First-principles data

- hydroxylated (0001) surface of wurtzite ZnO with 5.6 bridging OH groups per nm², surface Zn atom (bonded to 3 O, and to O of the adsorbate; 1.3 Å below the adsorbate-free surface's top heavy atom) beside the adsorbed product of the step O-H* + Sn(OMe)4 → O-Sn(OMe)3* + MeOH, 0.92 nm⁻² coverage: r²SCAN ΔSCF on r²SCAN+rVV10 geometries (remark: its lab check passed, but had no case like this; the slab has an unscreened polarization field; the slab's own field lowers the top's lines by roughly 0.2 eV against the substrate's; the product may have lower forms) Zn 2p3/2 CLS relative to the substrate component 0.31 eV, initial-state term of ΔE_B(Zn 2p3/2) relative to the substrate line 0.13 eV